Simulation summary

amorphous InGaZnO4, In atom (bonded to 5 O at 2.02 to 2.35 Å), defect-free, quenched sample 2 by HSE06 on r2SCAN geometries (remark: such values missed their lab check, which had only other elements; a learned potential made the glass; the sign means little, as η is near 1) → quadrupole coupling C_Q of ¹¹⁵In -328 MHz